Simulation summary

Compound, Space group, Case, Theory, Remark, Result
amorphous InGaZnO₄ surface with 6.9 OH groups per nm², -, "band of the O-H stretch of weakly hydrogen-bonded OH bonded to Ga (one mode per cell) at the reacting site before the step O-H* + SiH3(NiPr2) → O-SiH3* + HNiPr2, 1.2 nm² cell", r2SCAN+rVV10, "such values missed their lab check in r2SCAN+rVV10; one small patch, and a learned potential made the glass", "harmonic frequency 3688 cm^-1; harmonic freq. (deuterated, H → D) 2685 cm^-1"
"hydroxylated α-cristobalite SiO₂(101) (single silanols, 4.9 OH/nm²)", -, "band of the Si-O stretch of OH bonded to Si (mixed with the motion of the slab's own bonds; the higher in wavenumber of 2 such; 2 modes per cell) at the reacting site after the step O-Hf(C5H5)(OH)2* + H2O → O-Hf(OH)3* + CpH (earlier: HfCp(NMe2)3 binds at O-H and loses NMe2 as HNMe2, then H2O replaces the grafted group's NMe2 with OH, releasing HNMe2 (twice)), 1.6 nm² cell", GGA-PBEsol, such values missed their lab check in r2SCAN+rVV10; the product may have lower forms, intensity-weighted band centre (harmonic) 953 cm^-1
H-passivated Ge(111) surface with one H bonded to each top-layer Ge, -, "band of the Ge-H stretch of GeH bonded to three Ge (4 modes per cell) at the reacting site after the step Ge-H* + MoO2Cl2 → Ge-MoO2Cl* + HCl, 1.2 nm² cell", GGA-PBEsol, the product may have lower forms, intensity-weighted band centre (harmonic) 2007 cm^-1
HfZrO4, Pc, "interstitial O next to interstitial O, polar orthorhombic phase, Hf and Zr in alternate (001) planes, charge +2, at a 3-fold site of O, C1 symmetry, local vibrational mode: the 3rd highest of 3, mainly a stretch of O-O", RPBE at r2SCAN's lattice, "its lab check passed, but had no case like this; the structure may be metastable in r2SCAN", "harmonic vibrational frequency (96-site supercell, single k-point) 803 cm^-1"
(2×1)-reconstructed Si(001) with all other surface sites left bare, -, "band of the bend of CH bonded to three Si (2 modes per cell) at the reacting site before the step Cl* + H* → HCl(g) (at neighbouring atoms of two dimers in one row (Si-Cl and C-H)), 2.4 nm² cell", GGA-PBEsol, -, intensity-weighted band centre (harmonic) 882 cm^-1
wurtzite gallium mononitride, "P6₃mc, hexagonal", "defect pair of F at an interstitial site and a substitutional Ca impurity at the Ga site, charge -2, Cs symmetry, local vibrational mode: the 3rd highest of 8 found about its light atoms, mostly of atoms other than the defect's F", HSE06 at r2SCAN's lattice, further local modes may be missing, harmonic vibrational frequency 788 cm^-1
4H-carborundum, -, "defect pair of a substitutional B impurity at the Si site and a substitutional B impurity at the Si site, 4H polytype, charge -1, C1 symmetry, local vibrational mode: the 3rd highest of 5, mostly of atoms other than the defect's B and B, in a phonon gap", HSE06 at r2SCAN's lattice, "its lab check passed, but had no case like this", harmonic vibrational frequency 710 cm^-1
adsorbate-free Ir(111), -, "band of the skeletal bend at N bonded to two C, Ir and Ti (mixed with the symmetric Ti-N stretch of N bonded to two C, Ir and Ti; rock of CH3 bonded to N; the higher in wavenumber of 2 such; one mode per cell) at the reacting site after the step Ti(NMe2)4 → Ti(NMe2)3* + NMe2*, 1.0 nm² cell", r2SCAN+rVV10, such values missed their lab check in r2SCAN+rVV10; the product may have lower forms, "harmonic frequency 534 cm^-1; harmonic freq. (deuterated, H → D) 468 cm^-1"